BaMg3In3 (No. 59) was studied in DFT (r2SCAN), where its mean Bader charge (Ba) equals 1.18 e, its mean Bader charge (Mg) equals 1.37 e and its mean Bader charge (In) equals -1.76 e.

Within DFT (r2SCAN), Sc2Pt6Al15 (Cmcm) is found to have a mean Bader charge (Sc) of 1.51 e, a mean Bader charge (Pt) of -4.61 e and a mean Bader charge (Al) of 1.64 e.

Mn2RhSi (No. 119) was studied in DFT (r2SCAN), where its mean Bader charge (Mn) equals 0.58 e, its mean Bader charge (Rh) equals -0.96 e and its mean Bader charge (Si) equals -0.20 e.

Within r2SCAN+rVV10, BaTeSe2 (No. 21) is found to have a mean Bader charge (Ba) of 1.45 e, a mean Bader charge (Te) of 0.01 e and a mean Bader charge (Se) of -0.73 e.

Within DFT (r2SCAN), TlCaO2Br (No. 11) is found to have a mean Bader charge (Tl) of 1.47 e, a mean Bader charge (Ca) of 1.61 e, a mean Bader charge (Br) of -0.70 e and a mean Bader charge (O) of -1.19 e.

Within r2SCAN+U, Bi7Fe3Ti3O21 (No. 8) is found to have a mean Bader charge (Bi) of 1.95 e, a mean Bader charge (Fe) of 1.91 e, a mean Bader charge (Ti) of 2.35 e and a mean Bader charge (O) of -1.26 e.

Within DFT (r2SCAN), La4Pd2Ag5 (No. 10) is found to have a mean Bader charge (La) of 1.45 e, a mean Bader charge (Pd) of -1.12 e and a mean Bader charge (Ag) of -0.71 e.

La2Pd3CuAs4 (No. 115) was studied in DFT (r2SCAN), where its mean Bader charge (La) equals 1.64 e, its mean Bader charge (Pd) equals -0.47 e, its mean Bader charge (Cu) equals 0.09 e and its mean Bader charge (As) equals -0.49 e.

Within DFT (r2SCAN), Ca3CoN3 (No. 63) is found to have a mean Bader charge (Ca) of 1.43 e, a mean Bader charge (Co) of 0.64 e and a mean Bader charge (N) of -1.64 e.

VMoGaC (P-3m1) was studied in DFT (r2SCAN), where its mean Bader charge (V) equals 1.24 e, its mean Bader charge (Mo) equals 0.80 e, its mean Bader charge (Ga) equals -0.41 e and its mean Bader charge (C) equals -1.62 e.

Pb2Cu3B4O11 (No. 13) was studied in r2SCAN+U, where its mean Bader charge (Pb) equals 1.42 e, its mean Bader charge (Cu) equals 1.21 e, its mean Bader charge (B) equals 2.42 e and its mean Bader charge (O) equals -1.47 e.

Within DFT (r2SCAN), Rb2Li2HfS4 (No. 12) is found to have a mean Bader charge (Rb) of 0.81 e, a mean Bader charge (Li) of 0.87 e, a mean Bader charge (Hf) of 2.29 e and a mean Bader charge (S) of -1.41 e.

Within DFT (r2SCAN), BiMgS2Cl (No. 12) is found to have a mean Bader charge (Bi) of 1.39 e, a mean Bader charge (Mg) of 1.72 e, a mean Bader charge (S) of -1.13 e and a mean Bader charge (Cl) of -0.85 e.

Within DFT (r2SCAN), MnRuP (No. 62) is found to have a mean Bader charge (Mn) of 0.91 e, a mean Bader charge (Ru) of -0.31 e and a mean Bader charge (P) of -0.61 e.

Within DFT (r2SCAN), Ga3Sn5F19 (No. 108) is found to have a mean Bader charge (Ga) of 2.20 e, a mean Bader charge (Sn) of 1.67 e and a mean Bader charge (F) of -0.79 e.

Within r2SCAN+rVV10, C8H20Cl2N2O3Pt (P-1) is found to have a mean Bader charge (N) of -1.03 e, a mean Bader charge (H) of 0.12 e, a mean Bader charge (Pt) of 1.34 e, a mean Bader charge (C) of 0.34 e, a mean Bader charge (O) of -1.15 e and a mean Bader charge (Cl) of -0.49 e.